Computed values

ordered Cd0.25Zn0.75Se0.75Te0.25 (space group P3m1), -0.75% uniaxial strain along [11-20] by DFT-PBEsol => lowest zone-center optical phonon frequency (negative if imaginary) 26.42 1/cm